First-principles data

r²SCAN predicts that Pd on the Hf site in monoclinic hafnium oxide (spin state with total moment 1 μB for defect charge -1 and 0 μB for defect charge -2, metastable form of the defect at charge -2) (remark: a lower electronic state was found; the host also self-traps holes; such barriers missed their lab check, and real ones can be far lower) has a Marcus barrier for hole capture in charge state -2 of 0.88 eV.